Within r2SCAN, FeRu3 (No. 221) is found to have a largest atom-resolved magnetic moment of 2.77 μB, a saturation magnetic polarisation J_s of 0.00 T, an absolute spin polarisation at the Fermi level of 0.00 % and an energy of the lowest non-ferromagnetic order relative to the ferromagnetic state of -8 meV per magnetic atom.